DFT results

| Crystal | Method | Shortest B-C distance to the leaving ligand in the reactant [Å] | Longest B-C distance to the leaving ligand in the reactant [Å] | Total Wiberg-Mayer bond order to the leaving ligand | Relaxed force constant of the bond that breaks [N/m] | Bader charge on the leaving ligand in the reactant [e] | Electronic dissociation energy to unrelaxed fragments [kJ/mol] |
|---|---|---|---|---|---|---|---|
| gas-phase reaction BCpCl2 → BCl2 + Cp | PBE0-D3(BJ) | 1.575 | 3.355 | 1.11 | 334 | -0.58 | 434 |